First-principles data

[DFT-LDA] ordered Na₁.₇₅Li₀.₂₅O (space group P4̄3m, no. 215) (remark: doubtful: the cell and its end members may not have kept one structure): alloy formation enthalpy from the Fm3̄m parent compounds Li₂O and Na₂O = 43.10 meV/atom